| formula | symmetry | system | functional | remark | result |
|---|---|---|---|---|---|
| Ti₈Ge | I4/mmm | uniaxial strain ∥ [110]: +1% | MACE-MPA-0 (machine-learned potential) | doubtful: it relaxed to a cell whose proportions differ from the given one's by over 8% | volume 16.6 Å³/atom |
| Au2CdGeS4 | Pmn21 | - | PET-OMat-S (machine-learned potential) | - | energy of formation -0.25 eV/atom |
| Mo5CrN6 | C2/m | - | r2SCAN+rVV10 | - | net moment 0.27 μB/atom |
| ordered Mg₀.₂Hg₀.₈S | P3m1 | uniaxial strain ∥ [11̄00]: -3% | ωB97X | - | computed band gap 5.17 eV |